Calculated properties

At the r²SCAN level, ZnGa3Al4 (space group P4/mmm) shows a K0 of 78 GPa.